| Compound | Symmetry | Functional | Formation energy [eV/atom] |
|---|---|---|---|
| HfZr₂Ru₃Fe₃Si₃ | Imm2 | DFT (PBEsol) | -0.64 |